With r2SCAN ΔSCF, we obtain for the Pt_{Si}-Bi_{Si} complex in diamond cubic Si (Fd-3m) (charge +1, atom: Bi with 3 Si at 2.57 to 2.65 Å and 1 Pt at 2.62 Å, part of the defect) (remark: such values missed their lab check, which had only other elements; the ground state's spin is unsure; one k-point can split like atoms by about 0.3 eV; the frozen core may make Bi's shifts too large) a core-level Bi 4f binding-energy shift (relative to Bi on Si's site at charge +1) of -0.45 eV, an initial-state part of the Bi 4f shift (relative to Bi on Si's site at charge +1) of -0.33 eV and a final-state (screening) part of the Bi 4f shift (relative to Bi on Si's site at charge +1) of -0.12 eV.